First-principles data

When HfPd$_6$Ga (P4/mmm, #123) is calculated with DFT (r2SCAN), the 4p orbital population per Ga atom (occupied states) is 1.9 and the mean energy of the filled gallium 4p states measured from the Fermi level is -3.91 eV.
We ran DFT (r2SCAN) on Li$_4$Hf$_3$S$_8$ (R$\bar{3}$m, #166) and found that its in-plane (ab) electron effective mass is 0.56 m_0 and its electron effective mass along the c axis is 1.7 m_0.
We ran DFT (r2SCAN) on Gd$_2$ReO$_5$ (P4/n, #85) and found that its modulus of elasticity in shear is 67.2 GPa, its Young modulus is 175 GPa, its Poisson coefficient is 0.30, its ρ is 9.18 g/cm^3, its modulus of hydrostatic compression is 142 GPa and its elastic anisotropy index Aᵁ is 0.11.
We ran DFT (r2SCAN) on Ca$_2$AlTaO$_6$ (C2/m, #12) and found that its 3p orbital population per Al atom (occupied states) is 0.7, its band center ε_3p − E$_{VBM}$ of occupied Al states is -4.01 eV, its 5d orbital population per Ta atom (occupied states) is 2.4, its band center ε_5d − E$_{VBM}$ of occupied Ta states is -3.76 eV, its 2p orbital population per O atom (occupied states) is 5.1 and its band center ε_2p − E$_{VBM}$ of occupied O states is -2.24 eV.